Simulation summary

SSeSn₃Te (Cm), fixed Ge₃SSeTe cell | DFT (PBEsol) | mean distance to the nearest neighbour 2.786 Å | mean distance from the Sn site to its first shell of neighbours 2.831 Å
ordered Sn₀.₅Ge₀.₅S₀.₅Te₀.₅ (Pm), (100)-plane biaxial strain: +1%, cell clamped out of plane | DFT (PBEsol) | mean distance to the nearest neighbour 2.681 Å | shortest distance from Sn to its first shell of neighbours 2.695 Å | longest distance from Sn to its first shell of neighbours 3.248 Å
BN₂Na₂Rb (I4/mmm), fixed KNa₂BN₂ cell | r2SCAN meta-GGA | mean distance to the nearest neighbour 1.977 Å | mean distance from the Rb site to its 20 nearest neighbours 3.225 Å
AuCaO₂ (C2/m), fixed SrAuO₂ cell | r2SCAN meta-GGA | mean distance to the nearest neighbour 2.178 Å | mean distance from the Ca site to its 6 nearest neighbours 2.574 Å
Al₂AsIn₄Sb₅ (P3m1), (0001)-plane biaxial strain: +2%, cell clamped out of plane | r2SCAN meta-GGA | mean distance to the nearest neighbour 2.738 Å | shortest distance from As to its first shell of neighbours 2.661 Å | longest distance from As to its first shell of neighbours 2.758 Å
ZrHf3C4 (Pmmm), on the lattice of ZrNb3C4 | DFT (PBEsol) | mean distance to the nearest neighbour 2.245 Å | mean distance from the Hf site to its 6 nearest neighbours 2.248 Å
GaAl4N2P3 (I-4m2), +1.6% biaxial strain in the (001) plane, other dimensions held | r2SCAN meta-GGA | mean distance to the nearest neighbour 2.146 Å | shortest distance from Ga to its first shell of neighbours 2.316 Å | longest distance from Ga to its first shell of neighbours 2.316 Å
Al₃AsBP₃ (Pmm2), (001)-plane biaxial strain: +1.5%, cell clamped out of plane | r2SCAN meta-GGA | mean distance to the nearest neighbour 2.230 Å | shortest distance from As to its first shell of neighbours 2.412 Å | longest distance from As to its first shell of neighbours 2.427 Å
Ti3Ru4Cu (Pmmm), on the lattice of Ti3Ru4Al | r2SCAN meta-GGA | mean distance to the nearest neighbour 2.606 Å | mean distance from the Cu site to its 8 nearest neighbours 2.639 Å
VPt (P4/mmm), +2% uniaxial strain along [001], other dimensions held | r2SCAN meta-GGA | mean distance to the nearest neighbour 2.684 Å | shortest distance from Pt to its first shell of neighbours 2.684 Å | longest distance from Pt to its first shell of neighbours 2.744 Å
Sr2SbSnP (P21/m), on the lattice of Sr2SbSnAs | r2SCAN meta-GGA | mean distance to the nearest neighbour 2.842 Å | mean distance from the P site to its 6 nearest neighbours 2.984 Å
AsBr₄Fr₂I (I4mm), fixed Fr₂PIBr₄ cell | r2SCAN meta-GGA | mean distance to the nearest neighbour 2.945 Å | mean distance from the As site to its 5 nearest neighbours 2.653 Å
AlBInP₃ (Cm), fixed InAlBAs₃ cell | r2SCAN meta-GGA | mean distance to the nearest neighbour 2.233 Å | mean distance from the P site to its first shell of neighbours 2.286 Å
CsSrIrH6 (F-43m), on the lattice of CsBaIrH6 | r2SCAN meta-GGA | mean distance to the nearest neighbour 1.972 Å | mean distance from the Sr site to its 12 nearest neighbours 2.991 Å
In₃NaP₂Te₂ (P-4m2), fixed AgIn₃P₂Te₂ cell | r2SCAN meta-GGA | mean distance to the nearest neighbour 2.644 Å | mean distance from the Na site to its 4 nearest neighbours 2.905 Å
Al₃As₆Ga₄P (R3m), fixed In₄Al₃PAs₆ cell | r2SCAN meta-GGA | mean distance to the nearest neighbour 2.540 Å | mean distance from the Ga site to its 4 nearest neighbours 2.555 Å